First-principles data

Compound  Symmetry  Theory  Remark  Result
NbI3  P63/mcm  r²SCAN+rVV10  -  enthalpy of formation -0.58 eV per atom
Ca3Ni3Pt2O12  C2/m  r2SCAN meta-GGA  the magnetic order is undecided  net spin moment 0.00 Bohr magnetons per atom